Simulation summary

(101) surface of α-cristobalite SiO₂ with a single-silanol density of 4.9 nm⁻², surface O atom (bonded to Si, and to W of the adsorbate; 0.4 Å below the adsorbate-free surface's top heavy atom) beside the adsorbed product of the step O-W(NtBu)2(NMe2)* + H2O → O-W(NtBu)2(OH)* + HNMe2 (earlier: W(NtBu)2(NMe2)2 binds at O-H and loses NMe2 as HNMe2), areal coverage of 0.61 per square nanometer by r2SCAN ΔSCF on r2SCAN+rVV10 geometries (remark: its lab check passed, but had no case like this; the product may have lower forms) → O 1s BE (vs. E_vac of the adsorbate-free surface, one-point calibration to experiment) 537.12 eV, O 1s core-level shift with respect to the substrate line -0.86 eV, O 1s initial-state shift vs. the substrate line -0.04 eV, O 1s XPS shift due to final-state effects, measured from the substrate's own peak -0.82 eV
clean amorphous HfO₂, surface O atom (bonded to 3 Hf; 2.7 Å below the surface's top heavy atom; one of 11 alike) by HSE06 ΔSCF on r2SCAN+rVV10 geometries (remark: its lab check passed, but had no case like this; one small patch, and a learned potential made the glass) → O 1s BE (vs. E_vac, one-point calibration to experiment) 535.62 eV, O 1s core-level shift with respect to the substrate line 0.00 eV
clean amorphous InGaZnO₄, surface O atom (bonded to Ga, Zn and In, and to Hf of the adsorbate; 1.7 Å below the adsorbate-free surface's top heavy atom) beside intact adsorbed Hf(NMe2)4, areal coverage of 0.86 per square nanometer by PBEsol ΔSCF on r2SCAN+rVV10 geometries (remark: its lab check passed, but had no case like this; one small patch, and a learned potential made the glass; partly dissociated, with a bond stretched by over 18%) → O 1s BE (vs. E_vac of the adsorbate-free surface, one-point calibration to experiment) 536.05 eV, O 1s core-level shift with respect to the substrate line -0.04 eV
clean (0001)-oriented α-Al₂O₃ surface, surface O atom (bonded to 2 Al, and to C of the adsorbate; 0.5 Å above the adsorbate-free surface's top heavy atom) beside reacted CF2 (split into CF (on Al and O) and F (on Al)), areal coverage of 0.73 per square nanometer by r2SCAN ΔSCF on r2SCAN+rVV10 geometries (remark: its lab check passed, but had no case like this; other products may be lower) → O 1s BE (vs. E_vac of the adsorbate-free surface, one-point calibration to experiment) 538.53 eV, O 1s core-level shift with respect to the substrate line 3.19 eV, O 1s initial-state shift vs. the substrate line 2.99 eV, O 1s XPS shift due to final-state effects, measured from the substrate's own peak 0.20 eV